DFT results

compound  system  method  remark  activation barrier (from the adsorbed state) [eV]
amorphous SiO2 with 4.1 OH per nm²  reaction O-H* + Al(iBu)3 → O-Al(iBu)2* + isobutane (Al(iBu)3 = triisobutylaluminium), 1.45 nm² cell  optB88-vdW//r2SCAN+rVV10  r2SCAN+rVV10 missed its lab check on barriers; one patch of a glass that a learned potential made; the adsorbed and transition states count from slightly different forms of the surface; the reference surface relaxed to a lower form; the slab has a lower form  0.44
amorphous Al2O3 with 7.2 OH per nm²  reaction O-H* + Hf(MeCp)2Me(OMe) → O-Hf(MeCp)2Me* + MeOH (Hf(MeCp)2Me(OMe) = methoxo(methyl)bis(methylcyclopentadienyl)hafnium), 2.22 nm² cell  r2SCAN+rVV10  this method missed its lab check on barriers; a lower path may exist; includes a rearrangement of the surface; one patch of a glass that a learned potential made; the slab has a lower form  0.76